Computed values

compound; system; theory; remark; result
SiH₄(ads) → SiH₃(ads) + H(ads) on Mo(110) at a F precoverage of 7.1 nm⁻²; 1.12 nm² surface supercell; harmonic transition-state theory on r2SCAN+rVV10//rev-vdW-DF2; "the same calculation in rev-vdW-DF2 missed its lab check on clean surfaces' barriers; the layer rearranges into a higher form than its reference, and a lower one may exist; an adsorbed state may be short-lived"; log10 of the reverse rate constant in s⁻¹ at 300 °C, per site at unit coverages 11.3
reaction Ru(acac)3* → Ru(CH3C(O)CC(CH3)O)(acac)2* + H* on Ru/Si-terminated CsCl-type RuSi(110); acac: acetylacetonate; harmonic transition-state theory on RPBE//rev-vdW-DF2; the barrier may be too low, as DFT didn't follow the whole path; "log10 of the reverse rate constant in s⁻¹ at 300 °C, per site at unit coverages -3.5; log10 of the probability of reaction per surface impingement from the gas at 300 °C -34.3"
NH₃(a) + I(a) → NH₂(a) + HI(a) on tetragonal MoSi₂(112) (Si-terminated); -; harmonic transition-state theory on optB88-vdW//rev-vdW-DF2; the same calculation in rev-vdW-DF2 missed its lab check on barriers; log10 of the reverse rate constant in s⁻¹ at 300 °C, per site at unit coverages 12.2
the reaction Ir(CH2CHCH2)3* → Ir(CH2CHCH2)2(CH2CHCH)* + H* on Ir(111); -; harmonic transition-state theory on RPBE//rev-vdW-DF2; "the barrier may be too low, as DFT didn't follow the whole path; no saddle, as the path falls straight to the products"; "log10 of the reverse rate constant in s⁻¹ at 300 °C, per site at unit coverages -8.0; log10 of the probability of reaction per surface impingement from the gas at 300 °C -15.0"